DFT results

BuSH adsorbed on amorphous SiO2 with 4.1 OH per nm², coverage 0.69 per nm², intact; r2SCAN+rVV10 (remark: one small patch, and a learned potential made the glass; the surface is metastable, as it has a lower form); shortest O-H···S hydrogen bond length, from surface H to acceptor S 2.18 angstrom